DFT results

At the DFT-PBEsol level, AlBaLiSb$_2$ (I$\bar{4}$m2, no. 119) (remark: doubtful: the gap is so narrow that the bands may be crossed or inverted) shows a calculated smallest direct gap of 0.185 eV.

At the r2SCAN+rVV10 level, BiRhSe (P2$_1$3, no. 198) shows a volume of 21.0 Å³ per atom.

At the DFT-HSE06 level, MoCo$_2$Nb$_2$Ta (Cmmm, no. 65) (remark: without LO-TO splitting) shows a top optical phonon of 254 cm⁻¹.

According to DFT (LDA), SrPb2O2Cl2 (C2/m) has a mean electron mass of 0.54 electron masses.

At the DFT-r2SCAN level, Sn3Si7 (I-4m2) (remark: doubtful: the average over energy may be far from the value at the Fermi level itself, and can even change the other way) shows a density of states within about 0.2 eV of the Fermi level of 0.115 states/eV per atom.

According to TASK, ScSr$_2$O$_3$H (I4mm, no. 107) (remark: doubtful) has a mean electron mass of 0.80 electron masses.

According to BLYP, CuRuP (F$\bar{4}$3m, no. 216) has a bulk modulus of 149 GPa.

At the DFT-HSE06 level, Pt$_2$PbSrBa$_2$O$_6$ (Cm, no. 8) shows a hole mass (harmonic mean over directions) of 1.485 m_e and an energy of mixing from BaSrPtO3 and BaPbPtO3 in the C2/m structure of 1.647 meV/atom.

In the lab, VC0.5 (alloy, orthorhombic, Pbcn) shows a band gap of 0 eV (a metal, no gap). According to PBEsol+DMFT, V$_2$C (R$\bar{3}$m, no. 166) has a calculated band gap of 0.00 eV.

At the RPA@r2SCAN level, Mn$_2$VNb (Fm$\bar{3}$m, no. 225) shows an energy of formation of -0.18 eV per atom.

According to CAM-B3LYP, Mg$_2$Na$_2$SbAs (P4mm, no. 99) (1 + 1 superlattice) has a volume of 24.6 Å³ per atom.

According to DFT-r2SCAN, Al$_3$GaN$_4$ (P3m1, no. 156) (+1.2% uniaxial strain along [0001]) has a volume of 10.7 Å³ per atom.